DFT results

[PBE] GdInO3 in C2/m: mean bond length between the In site and its 4 nearest neighbours = 2.178 Å
[PBE] In₄PAs₃ in Cm: mean bond length between the In site and its 4 nearest neighbours = 2.654 Å
[r2SCAN] InB₄N₅ in R3m (remark: doubtful: a label or description may not fit the structure that was computed): mean bond length between the In site and its 4 nearest neighbours = 2.530 Å
[PBEsol] Ga₃InO₆ in Cm (remark: doubtful): mean bond length between the In site and its 4 nearest neighbours = 2.056 Å
[PBE] In₂PAs in Cm: mean bond length between the In site and its 4 nearest neighbours = 2.630 Å
[PBE] In3As2Sb in Pm: mean bond length between the In site and its 4 nearest neighbours = 2.746 Å
[PBE] InAlO₃ in C2/m: mean bond length between the In site and its 4 nearest neighbours = 2.124 Å
[PBEsol] MgInSe₂I in P2/m: mean bond length between the In site and its 4 nearest neighbours = 2.671 Å
[PBEsol] Ga₅InN₆ in Cm: mean bond length between the In site and its 4 nearest neighbours = 2.115 Å
[PBE] In4B3P7 in Cm: mean bond length between the In site and its 4 nearest neighbours = 2.536 Å
[r2SCAN] In₈P₃As₅ in P2: mean bond length between the In site and its 4 nearest neighbours = 2.612 Å
[PBE] InAl₇N₈ in Pm: mean bond length between the In site and its 4 nearest neighbours = 2.108 Å
[PBEsol] Ga₅InP₄As₂ in Cm: mean bond length between the In site and its 4 nearest neighbours = 2.540 Å
[PBE] AuInO₃ in C2/c: mean bond length between the In site and its 4 nearest neighbours = 2.182 Å
[r2SCAN] GaIn₃PSb₂As in Pm: mean bond length between the In site and its 4 nearest neighbours = 2.716 Å
[PBE] In₆AlSb₇ in Cm: mean bond length between the In site and its 4 nearest neighbours = 2.867 Å